## TiAlN2 (I41/amd), vacancy-mediated migration of Ni, atomically ordered alloy, impurity substituting for nitrogen and paired with a vacant nitrogen site
r²SCAN results
Bader atomic charge of nickel in the transition-state configuration: -1.46 e
Ni magnetic moment at the saddle point: 0.01 Bohr magnetons
saddle-point relaxation volume: 15.2 Å³
shortest Ni–N separation in the transition-state geometry: 1.83 Å
shortest Ni–Ti separation in the transition-state geometry: 2.17 Å
shortest Ni–Al separation in the transition-state geometry: 2.21 Å

## gaseous TaCl4(dmp), name: tetrachloro(3-dimethylaminopropyl)tantalum
ωB97X-D3(BJ) results
ZPVE: 4.812 eV